Computed values

| crystal | symmetry | system | functional | remark | result |
|---|---|---|---|---|---|
| Ca8 H1 | No. 225 | spin-paired calculation | r2SCAN | - | volume 37.0 Å³/atom |
| Ca1 N6 Ti4 | No. 63 | - | r2SCAN | - | magnetic moment 0.00 μB/atom |
| cristobalite SiO2 | No. 92 | Li interstitial (Li_i) | the study of a defect (r²SCAN, against HSE06's band edges, with one trapped carrier's self-interaction removed) | - | defect's formation energy in mid-gap, under the growth that favours it -0.25 eV; interstitial's formation energy in mid-gap, from its element -1.69 eV |
| Fe1 Ir1 Zr1 | No. 74 | (101) surface plane | r2SCAN | - | work function 3.49 eV |
| δ′-SrSiO3 | - | F interstitial (F_i) | the study of a defect (r²SCAN, against HSE06's band edges) | - | interstitial's formation energy in mid-gap, from its element -2.18 eV |
| Pa3Mn2Al3 | C2/m | - | r2SCAN | the magnetic order is undecided | magnetic moment 0.03 μB/atom |
| C1 Cd1 N2 | No. 166 | - | r²SCAN+rVV10 | - | bulk modulus 103 GPa |
| chalcopyrite ZnSiAs2 | - | - | a search for surface states (r²SCAN) | may differ on a face or cut of like energy | computed reach of empty surface states into the gap 0.75 eV; computed reach of filled surface states into the gap 0.00 eV; computed part of the gap that surface states fill 0.75 eV |
| In3AlN4 | Cm | - | HSE06 | - | complexity factor of the holes in HSE06 1.6; hole mass in HSE06, in the lightest direction 0.45 mₑ; hole mass in HSE06, in the heaviest direction 2.70 mₑ; least vertical distance from the holes' band to the next, near its edge, in HSE06 0.03 eV; assured complexity factor of the holes in HSE06 1.6; assured density-of-states mass of the holes in HSE06 1.32 mₑ |
| Bi1 S2 | No. 12 | - | HSE06+D3 | - | formation energy -0.36 eV/atom |
| Hg1 In3 Sr2 | No. 156 | - | r2SCAN | - | computed band gap 0.00 eV |
| Ta1 Te4 | No. 130 | - | r2SCAN | - | formation energy -0.29 eV/atom |
| P1 S1 Y1 | No. 62 | - | r2SCAN | - | density 4.20 g/cm³; energy above competing phases -41 meV/atom; cohesive energy 5.29 eV/atom |
| As4 Ge1 Rh10 | No. 166 | temperature: 1600 | PET-MAD | - | difference between the largest and the smallest expansion along the cell's axes, from 300 K to 1600 K, in dynamics under a universal potential 0.1 10⁻⁶/K |
| Ba4Nb2O9 | P63/m | - | r2SCAN | - | depth of the self-trapped hole's level 2.40 eV; hole self-trapping energy 0.896 eV |
| Ti4Ni4Si7 | I4/mmm | (101) surface, no spin | r2SCAN | - | surface energy 1.98 J/m2 |